RPBE gives Sn at the Σ13 (314̄0)[0001] symmetric tilt grain boundary in hcp Ru (one solute atom per 0.83 nm²) (remark: the same calculation in r2SCAN missed its lab check) a segregation energy at the most stable site, relative to a substitutional site in bulk Ru (negative = favorable segregation) of -1.12 eV.